1. ZrMn₂Zn₃ intermetallic in P4/mmm, No. 123: HSE06 (remark: not the ground state) net magnetization 1.32 μB per atom
2. Cd₆Zn₂S₇Se in P3m1, No. 156: r2SCAN calculated E_g 1.19 eV
3. Hf2MoS6 in R-3, at 2 GPa: rev-vdW-DF2 (remark: doubtful) near-Fermi-level density of states (DOS, window half-width ≈ 0.2 eV) 0.528 states/eV per atom
4. PbGeSi in P-3m1: SevenNet-l3i5 (machine-learned potential) (remark: without LO-TO splitting) highest optical phonon frequency at Γ 412 1/cm
5. Mn₇Ni intermetallic in I4/mmm, No. 139: MACE-MPA-0 (machine-learned potential) (remark: not the ground state) min. optical phonon freq. at Γ (imag. as negative) 92.14 1/cm
6. niobium tungsten selenide NbW₂Se₆ in Cm, No. 8: HSE06 near-Fermi-level density of states (DOS, window half-width ≈ 0.2 eV) 0.321 states/eV per atom
7. ZrMoN2 in P4/mmm: optB88-vdW near-Fermi-level density of states (DOS, window half-width ≈ 0.2 eV) 0.684 states/eV per atom
8. Cr2Cu2SbS6 in C2/m, spins parallel: LDA maximum atom-resolved spin moment 2.570 μB
9. Ta₃W₃Mo₂ intermetallic in Immm, No. 71, +2.4% [001] uniaxial strain, lateral dimensions fixed: r2SCAN ⟨d_NN⟩ 2.756 angstrom, shortest Ta–neighbor distance in the first coordination shell 2.784 angstrom, d_max from Ta to its first coordination shell 2.872 angstrom
10. RaAgSF in P4/nmm, +1.5% uniaxial strain along [001]: PBEsol calculated E_g 1.19 eV
11. NbMoPt₆ intermetallic in P4/mmm, No. 123: PBEsol+DMFT largest persistent d-electron local moment in the paramagnet 1.275 μB, maximum equal-time d-shell moment 2.172 μB, QP mass enhancement 1.570
12. SnMoS4 in Cm: rev-vdW-DF2 ΔH_f -0.47 eV atom⁻¹
13. barium calcium silver arsenide BaCaAg₂As₂ in P3̄m1, No. 164, +1.5% [112̄0] uniaxial strain, lateral dimensions fixed: evGW0@r2SCAN calculated minimum direct band gap 0.233 eV
14. Ru6Al5Sn in Cmmm: r2SCAN near-Fermi-level density of states (DOS, window half-width ≈ 0.4 eV) 0.668 states/eV per atom
15. La2MnPd3P4 in P-4m2: SCAN+rVV10 (remark: not the ground state) near-Fermi-level density of states (DOS, window half-width ≈ 0.2 eV) 0.287 states/eV per atom, spin polarisation near the Fermi level -0.14 %, maximum atom-resolved spin moment 3.900 μB
16. CBr₃F (fluorotribromomethane) in Pnma, No. 62: r2SCAN+D3(BJ) (remark: doubtful) m_e* 1.50 m₀
17. Fe₃Pd₅ intermetallic in P4/mmm, No. 123: MEAM (force field) average volume per atom 13.9 A^3/atom
18. Cr₂NbSe₅S in Cm, No. 8: rev-vdW-DF2 shortest Se–neighbor distance in the first coordination shell 2.465 angstrom, d_max from Se to its first coordination shell 2.610 angstrom
19. MnPd₂ intermetallic in C2/m, No. 12: PBEsol average volume per atom 14.2 A^3/atom
20. MoZrSi₂C₄ in P3m1, No. 156, P3m1 configuration, 30% heteroatomic pairs: PET-MAD-S 1.6 (machine-learned potential) total energy with respect to the P3m1 configuration with 40% unlike-atom pairs -48.93 meV atom⁻¹
21. tantalum niobium phosphide TaNb₅P₆ in Amm2, No. 38, (100) biaxial strain, ε_∥ = -3%, ε_⊥ = 0: r2SCAN calculated E_g 0.00 eV
22. Co₃IrNi₂ intermetallic in P2/m, No. 10: r2SCAN+rVV10 near-Fermi-level density of states (DOS, window half-width ≈ 0.2 eV) 0.992 states/eV per atom, spin polarisation near the Fermi level -56.28 %, maximum atom-resolved spin moment 2.004 μB
23. barium lutetium oxide Ba₂Lu₂O₅ in Ima2, No. 46, (100) biaxial strain, ε_∥ = +1.5%, ε_⊥ = 0: r2SCAN (remark: doubtful) directionally averaged hole effective mass (harmonic mean) 0.905 m₀
24. Al₃Se₂S in P3m1, No. 156: r2SCAN+D3(BJ) elastic constant C13 9.28 GPa, elastic constant C33 33.24 GPa, elastic constant C44 8.32 GPa, ν_H 0.248
25. lithium cadmium gallium telluride LiCd₂GaTe₄ in I4̄, No. 82: MACE-MPA-0 (machine-learned potential) G_VRH 12.55 GPa, VRH Young's modulus 32.84 GPa, elastic constant C11 38.66 GPa, elastic constant C12 23.53 GPa, elastic constant C13 23.50 GPa, elastic constant C33 38.48 GPa
26. Eu2Pt6Si in C2/m: PET-OMat-S (machine-learned potential) min. optical phonon freq. at Γ (imag. as negative) 55.57 1/cm
27. C₁₄H₄S₁₂ in P1̄, No. 2: evGW0@PBEsol calculated minimum direct band gap 2.704 eV
28. strontium lithium zinc arsenide SrLiZnAs₂ in I4̄m2, No. 119, at the lattice parameters of SrPdZnAs₂: LDA near-Fermi-level density of states (DOS, window half-width ≈ 0.2 eV) 0.393 states/eV per atom
29. aluminum silicide Al₆Si₅ in R3̄c, No. 167, at the lattice parameters of Al₆Ge₅: MACE-MPA-0 (machine-learned potential) elastic constant C44 19.66 GPa, ν_H 0.322, longitudinal sound speed in the polycrystalline material 6.245 km/s, shear sound speed (polycrystalline) 3.202 km/s, Debye temperature Θ_D from the average sound velocity 388.9 K
30. Mn2Pd4SiGe in Amm2, spins alternating (010) planes: MS-B86bl net magnetization 0.00 μB per atom
31. ruthenium bismuth chloride RuBi₄Cl₂ in I4/m, No. 87: r2SCAN+D3(BJ) average volume per atom 29.6 A^3/atom
32. BiSr₅PO₂ in Cm, No. 8: MACE-MPA-0 (machine-learned potential) G_VRH 19.59 GPa, VRH Young's modulus 50.23 GPa, ν_H 0.282, longitudinal sound speed in the polycrystalline material 3.710 km/s, shear sound speed (polycrystalline) 2.045 km/s, Debye temperature Θ_D from the average sound velocity 223.5 K